SevenNet-l3i5 (machine-learned potential) predicts that Nb3W (P4/mmm) has a volume per atom of 17.8 A^3/atom.
SOGGA11 gives Zn<sub>2</sub>SnS<sub>4</sub> (P-42m, tetragonal) a volume per atom of 25.2 A^3/atom.
PET-OMat-S (machine-learned potential) gives Na<sub>2</sub>SnI<sub>4</sub> (Cmmm, orthorhombic) a volume per atom of 40.1 A^3/atom.
r²SCAN+rVV10+SOC predicts that TaRuAu (I4mm, tetragonal) has a volume per atom of 16.1 A^3/atom.
EAM (force field) predicts that CoNi<sub>2</sub> (P-3m1, trigonal) has a volume per atom of 11.0 A^3/atom.
HSE gives LiAgAlGaS<sub>4</sub> (I-4, tetragonal) a volume per atom of 20.8 A^3/atom.
HSE06+D3 predicts that GaInSe3 (Cmc21) has a volume per atom of 25.9 A^3/atom.
r²SCAN predicts that NiAu2Sb6 (P-31m) has a volume per atom of 24.8 A^3/atom.
PET-MAD-S 1.6+D3(BJ) (machine-learned potential) predicts that Cd<sub>2</sub>Zn<sub>3</sub>S<sub>2</sub>Te<sub>3</sub> (Cm, monoclinic) has a volume per atom of 26.7 A^3/atom.
GGA-PBEsol gives In<sub>3</sub>Te<sub>2</sub>S<sub>2</sub> (P-1, triclinic) a volume per atom of 25.9 A^3/atom.
PET-OMat-S (machine-learned potential) predicts that K<sub>2</sub>Li<sub>4</sub>LuScSb<sub>4</sub> (C2/m, monoclinic) has a volume per atom of 26.6 A^3/atom.
SevenNet-l3i5 (machine-learned potential) gives Sr<sub>4</sub>CaCdN<sub>2</sub>Bi<sub>2</sub> (P4/mmm, tetragonal) a volume per atom of 27.1 A^3/atom.